Simulation summary

Crystal  Symmetry  Case  Functional  Result
tetragonal AuPtTi  P4/nmm, no. 129  197Au Mössbauer parameters  r2SCAN  nuclear quadrupole splitting of Au -1.81 mm/s; gold electric field gradient (Vzz) -17.1 ×10²¹ V/m²; Au quadrupolar asymmetry parameter ηQ 0.00
tetragonal FeIr₅W₄  P4/mmm, no. 123  -  r2SCAN + spin-orbit coupling  magnetocrystalline anisotropy constant 0.48 MJ/m³